First-principles data

orthorhombic Sr₃Rh₂Ga in Pnma by r2SCAN -> Rh–Ga nearest-neighbor distance 2.45 Å, Sr–Rh nearest-neighbor distance 3.04 Å
trigonal RbLaMgBr₆ in P-31c by r²SCAN+rVV10 -> Mg–Br nearest-neighbor distance 2.69 Å, La–Br nearest-neighbor distance 2.94 Å, Rb–Br nearest-neighbor distance 3.37 Å
tetragonal PdAuIn in I4mm by r2SCAN -> Pd–In nearest-neighbor distance 2.80 Å, Au–In nearest-neighbor distance 2.88 Å
Tl2PbSiO4 in Pmn21 by r²SCAN+rVV10 -> Si–O nearest-neighbor distance 1.62 Å, Pb–O nearest-neighbor distance 2.24 Å, Tl–O nearest-neighbor distance 2.43 Å
orthorhombic NaTi₂N₃ in Cmcm by r2SCAN -> Ti–N nearest-neighbor distance 1.86 Å, Na–N nearest-neighbor distance 2.24 Å
cubic MgCr₅Se₈ in F-43m by r2SCAN -> Cr–Se nearest-neighbor distance 2.49 Å, Mg–Se nearest-neighbor distance 2.53 Å
sylvite (KCl) by r²SCAN+rVV10 -> K–Cl nearest-neighbor distance 3.12 Å
triclinic ZnIn₂SnCl₆ in P1 by r²SCAN+rVV10 -> Zn–Cl nearest-neighbor distance 2.23 Å, Sn–Cl nearest-neighbor distance 2.47 Å, In–Cl nearest-neighbor distance 2.84 Å
hexagonal Zr₂Co₃Si in P6₃/mmc by r2SCAN -> Co–Si nearest-neighbor distance 2.38 Å, Zr–Co nearest-neighbor distance 2.75 Å
tetragonal Sc₃AgZn₂ in P4/mmm by r2SCAN -> Sc–Zn nearest-neighbor distance 2.88 Å, Sc–Ag nearest-neighbor distance 2.95 Å
tetragonal CaMg₃₀TiO₃₂ in P4/mmm by r²SCAN+U -> Mg–O nearest-neighbor distance 2.01 Å, Ti–O nearest-neighbor distance 2.07 Å, Ca–O nearest-neighbor distance 2.18 Å
tetragonal Sr₂Rh₃PdBi₄ in P-4m2 by r²SCAN+rVV10 -> Rh–Bi nearest-neighbor distance 2.65 Å, Pd–Bi nearest-neighbor distance 2.73 Å, Sr–Rh nearest-neighbor distance 3.51 Å
orthorhombic Na₂LiAgI₄ in Pmn2₁ by r²SCAN+rVV10 -> Li–I nearest-neighbor distance 2.74 Å, Ag–I nearest-neighbor distance 2.84 Å, Na–I nearest-neighbor distance 3.01 Å
Rh4CuAl3 in R-3m by r2SCAN -> Rh–Al nearest-neighbor distance 2.53 Å, Rh–Cu nearest-neighbor distance 2.58 Å
monoclinic Cu₂CoB₂O₆ in P2₁/c by r²SCAN+U -> B–O nearest-neighbor distance 1.33 Å, Cu–O nearest-neighbor distance 1.86 Å, Co–O nearest-neighbor distance 2.04 Å
orthorhombic Cs₂Sb in Pnma by r²SCAN+rVV10 -> shortest Sb–Sb bond length 2.91 Å, Cs–Sb nearest-neighbor distance 3.61 Å, shortest Cs–Cs bond length 3.73 Å
AlSe in C2/m by r²SCAN+rVV10 -> Al–Se nearest-neighbor distance 2.44 Å
trigonal BiPtAlO₆ in P-31c by r2SCAN -> Al–O nearest-neighbor distance 1.89 Å, Pt–O nearest-neighbor distance 1.99 Å, Bi–O nearest-neighbor distance 2.16 Å
rhombohedral Zr₂GaN in R3m by r2SCAN -> Zr–N nearest-neighbor distance 2.25 Å, Zr–Ga nearest-neighbor distance 2.92 Å
monoclinic BiMnSe₂Cl in C2/m by r²SCAN+rVV10 -> Mn–Cl nearest-neighbor distance 2.61 Å, Mn–Se nearest-neighbor distance 2.61 Å, Bi–Se nearest-neighbor distance 2.73 Å
Zr3Fe4Ge2Si2 in Immm by r2SCAN -> Fe–Si nearest-neighbor distance 2.37 Å, Fe–Ge nearest-neighbor distance 2.43 Å, Zr–Ge nearest-neighbor distance 2.78 Å, Zr–Si nearest-neighbor distance 2.78 Å
monoclinic ordered Sr₀.₅Ca₀.₅Br₂ in P2/m by r²SCAN+rVV10 -> Ca–Br nearest-neighbor distance 2.89 Å, Sr–Br nearest-neighbor distance 3.03 Å
Sr8RhSi2O14 in C2 by r2SCAN -> Si–O nearest-neighbor distance 1.63 Å, Rh–O nearest-neighbor distance 1.98 Å, Sr–O nearest-neighbor distance 2.39 Å
trigonal EuRhTeO₆ in P-31c by r2SCAN -> Te–O nearest-neighbor distance 1.94 Å, Rh–O nearest-neighbor distance 2.02 Å, Eu–O nearest-neighbor distance 2.38 Å